First-principles data

adsorbate-free Rh(111) surface, ordered monolayer of the sulfonic acid C8H18O3S (R-SO3H → RSO3* + ½ H2, R = octyl), molecular coverage 3.22 nm⁻², 1 per periodic cell
functional: optB88-vdW on rev-vdW-DF2 geometries
remark: this kind of calculation missed its lab check; such changes were mostly too negative; noisy by about 0.05 eV
ΔWF upon coating: -2.20 eV

adsorbate-free Ir(111) surface, ordered monolayer of the thiol C11H24OS (R-SH → RS* + ½ H2, R = 11-hydroxyundecyl), molecular coverage 3.93 nm⁻², 1 per periodic cell
functional: BEEF-vdW on rev-vdW-DF2 geometries
remark: this kind of calculation missed its lab check; such changes were mostly too negative
ΔWF upon coating: -2.05 eV